Simulation summary

* Ba₂TiSnO₆ [Amm2, no. 38], neutral Sn-site vacancy, 40-site supercell: WC M_tot per cell 4 μB, max. atomic spin moment ms 0.332 μB
* rutile HfO₂, (100) face, d_slab = 9.7 Å: MACE-MPA-0 (machine-learned potential) specific surface energy 1.1 J/m2
* Si₂CGe [P3m1, no. 156], (112̄0) face, d_slab = 6.9 Å: PBEsol+D3(BJ) (remark: doubtful: it includes the strain energy of another functional's geometry) specific surface energy 0.8 J/m2
* ZrTi₂N₃ [Immm, no. 71], (001) face, d_slab = 18.6 Å: MACE-MPA-0 (machine-learned potential) specific surface energy 2.7 J/m2
* alpha-SnS, (010) face, d_slab = 4.0 Å: DFT-PBE CBM depth below vacuum 3.8 eV [measured: SnS (Pnma): electron affinity 3.65 eV (single crystal, 300 K, XPS and IPES)]
* Ga₅P₂As₃ [Imm2, no. 44], (100) face, d_slab = 5.9 Å: WC ionisation energy 5.1 eV
* In₅P₂As₃ [R3m, no. 160], (112̄0) face, d_slab = 8.6 Å: rVV10 ionisation energy 5.1 eV
* Ta₂TiC₃ [Immm, no. 71]: PET-OMAD-S (machine-learned potential) mean atomic volume 11 A^3/atom
* PbGe₃ [P3m1, no. 156], (112̄0) face, d_slab = 4.2 Å: DFT-PBEsol theoretical VBM–CBM gap 0.4 eV
* NaLiAl₂Se₄ [C222₁, no. 20], (110) face, d_slab = 13.2 Å: DFT-PBEsol ionisation energy 5.5 eV
* ZrCuSiAs [P4/nmm, no. 129], Ge at the As position, 1-in-8 replacement: DFT-PBEsol electronic DOS in a window of about ±0.4 eV centered on the Fermi energy 0.200 states/eV per atom
* fluorite-type LuH₂ [Fm3̄m, no. 225], F at the H position, 1-in-16 replacement: PW91 electronic DOS in a window of about ±0.4 eV centered on the Fermi energy 0.210 states/eV per atom